DFT results

amorphous InGaZnO4, Zn atom (bonded to 4 O; 3.71 Å from the defect) at an O vacancy (charge 0; the missing O was bonded to 3 In and 1 Zn; nearest metals In at 1.5 Å, In at 2.0 Å, In at 2.4 Å, Zn at 2.5 Å and Zn at 3.1 Å) by HSE06 on r2SCAN geometries (remark: such values missed their lab check; a learned potential made the glass) => quadrupole coupling C_Q of ⁶⁷Zn 21.4 MHz